crystal	case	method	remark	result
S at the Rh(111)/TaN(0001) coincidence interface with Ta-terminated WC-type TaN	site of lowest segregation energy, one solute atom per 1.00 nm², near-coincidence match of 16:13 surface cells, in-plane rotation 13.9°, misfit accommodated by straining TaN 1.5% and 1.5%	DFT-r2SCAN	an idealized interface, with no sites tried inside the TaN	shortest S-Rh distance from the solute 2.32 Å; shortest S-Ta distance from the solute 2.56 Å; Bader charge of the S solute -0.58 e; Voronoi volume of the S solute 13.1 Å³
sulfur impurity at the CSL Σ5 (310)[001] symmetric tilt boundary in fcc rhodium	lowest-energy site, one solute atom per 0.91 nm²	DFT-r2SCAN	-	shortest S-Rh distance from the solute 2.25 Å; Bader charge of the S solute -0.35 e; Voronoi volume of the S solute 11.9 Å³
S→Rh substitution (S in place of Rh) at the Σ3 (111)[1$\bar{1}$0] symmetric tilt GB in CsCl-structure RhAl	lowest-energy site, one solute atom per 0.61 nm²	DFT-r2SCAN	-	shortest S-Rh distance from the solute 2.36 Å; shortest S-Al distance from the solute 2.56 Å; Voronoi volume of the S solute 14.9 Å³